First-principles data

## LaBi₂FeO₆ (#146)
LDA (VWN) results
net magnetization: 0.50 μ_B/atom